r²SCAN gives Mn1 Ni4 Zn3 in R-3m, rhombohedral a B_0 of 164 GPa.
r²SCAN gives Al1 N1 O1 Zn1 in Pmn2₁, orthorhombic a density of 4.62 g/cm³, an energy relative to the most stable decomposition products of -6 meV atom⁻¹ and a cohesive energy E_c of 4.86 eV/atom.
HSE06, intrinsic part, bands filled at 300 K predicts that Y2Ir3Al in R-3m has an intrinsic spin Hall conductivity calculated with HSE06 of 264 ħ/e S/cm and a HSE06 intrinsic SHC for a spin current polarized along its flow direction of 244 ħ/e S/cm.
r2SCAN+rVV10 predicts that the (021) surface of PaCl5 in C2/c has a surface formation energy of 0.14 J m-2.
r²SCAN predicts that BeSiBiP in Cc has an average volume per atom of 21.2 Å³/atom.
Meep, on r2SCAN gives Cr2Ga in I4/mmm an extinction ratio of the wire grid at 248 nm of 29.8 dB and a wire-grid polarizer transmittance at 248 nm of 46 %.
r²SCAN predicts that Li3 Mg4 Sc1 in Im-3m, cubic has a density of 1.54 g/cm³, a cohesive energy E_c of 1.91 eV/atom and a N(E_F) of 0.741 per eV per atom.
r²SCAN predicts that Mg1 O3 Zr1 in R3c, rhombohedral has a lattice thermal conductivity along the most conductive direction at 600 K (BTE, r2SCAN) of 5.23 W/(m·K).
r²SCAN gives cubic spinel ZnIn₂O₄ a lattice thermal conductivity along the most conductive direction at 300 K (BTE, r2SCAN) of 18.20 W/(m·K) and a lattice thermal conductivity enhancement on isotopic purification at 300 K (r2SCAN) of 1.09 %.
HSE06 gives Ho1 Na1 Se2 in R-3m, rhombohedral (remark: 4f levels left out) a calculated smallest direct gap of 3.74 eV and a calculated band gap with SOC of 2.52 eV.
PBEsol with the coupling to phonons gives NaZnGe in Imm2 a Sommerfeld coefficient of 3.44 mJ/(mol K²).
HSE06 gives RbCo3O6 in C2/m a net magnetization of 0.00 μ_B/atom.